Calculated properties

We ran r2SCAN+rVV10 on monoclinic K2Ti6O12S in C2/m, monoclinic and found that its shear modulus is 24 GPa and its Young's modulus is 62 GPa.
When tetragonal Lu3UN4 in I4/mmm, tetragonal is calculated with r²SCAN, the shear modulus is 130 GPa and the Young's modulus is 315 GPa.
When tetragonal LiLaIrIn4 in P4/mmm, tetragonal is calculated with r²SCAN, the shear modulus is 39 GPa and the Young's modulus is 99 GPa.
We ran r²SCAN on orthorhombic ReO2 and found that its shear modulus is 168 GPa and its Young's modulus is 423 GPa.
We ran r²SCAN on monoclinic Ru2SiP in P21, monoclinic (without spin polarization) and found that its shear modulus is 50 GPa and its Young's modulus is 135 GPa.
We ran r²SCAN on rhombohedral Eu2PBr in R-3m, rhombohedral and found that its shear modulus is 24.9 GPa and its Young's modulus is 60 GPa.
When orthorhombic Ta2VGe6 in C222, orthorhombic is calculated with r²SCAN, the shear modulus is 115.5 GPa and the Young's modulus is 276 GPa.
We ran r²SCAN on orthorhombic Y2Te3 in Fddd, orthorhombic and found that its shear modulus is 22 GPa and its Young's modulus is 54 GPa.
We ran r2SCAN+rVV10 on monoclinic Pb2MoO5 in C2/m, monoclinic and found that its shear modulus is 19 GPa and its Young's modulus is 49 GPa.
We ran r²SCAN on tetragonal NiBe7B2 in I4/mmm, tetragonal and found that its shear modulus is 107 GPa and its Young's modulus is 260 GPa.
We ran GGA-PBE on tetragonal YNi2Si2 in I4/mmm, tetragonal and found that its shear modulus is 71 GPa and its Young's modulus is 182 GPa.
We ran r2SCAN+rVV10 on orthorhombic PbSbO2I in Cmcm, orthorhombic and found that its shear modulus is 26 GPa and its Young's modulus is 68 GPa.
We ran r²SCAN on B2 PdAl and found that its shear modulus is 60 GPa and its Young's modulus is 161 GPa.
We ran GGA-PBE on LaOs2Si2 in I4/mmm and found that its shear modulus is 80 GPa and its Young's modulus is 201 GPa.
When orthorhombic WCrSi in Cmcm, orthorhombic (without spin polarization) is calculated with r²SCAN, the shear modulus is 140 GPa and the Young's modulus is 361 GPa.
We ran GGA-PBE on rhombohedral LiScS2 in R-3m, rhombohedral and found that its shear modulus is 35 GPa and its Young's modulus is 88 GPa.
We ran r²SCAN on B2 HfPd and found that its shear modulus is 29 GPa and its Young's modulus is 81 GPa.
We ran r²SCAN on hexagonal ScVC2 in P63/mmc, hexagonal and found that its shear modulus is 151 GPa and its Young's modulus is 367 GPa.
We ran r²SCAN on orthorhombic YReSi in Pnma, orthorhombic and found that its shear modulus is 81 GPa and its Young's modulus is 201 GPa.
We ran r²SCAN on trigonal Ni2Ga3Bi in P-3m1, trigonal (without spin polarization) and found that its shear modulus is 26 GPa and its Young's modulus is 68 GPa.
We ran r²SCAN on B2 IrAl in Pm-3m and found that its shear modulus is 131 GPa and its Young's modulus is 335 GPa.
When LaIr3PtBe4 in I4mm is calculated with r²SCAN, the shear modulus is 58 GPa and the Young's modulus is 156 GPa.
When WNiP2 in P63/mmc is calculated with r²SCAN, the shear modulus is 121.6 GPa and the Young's modulus is 304 GPa.
When B2 VRu (without spin polarization) is calculated with r²SCAN, the shear modulus is 86 GPa and the Young's modulus is 234 GPa.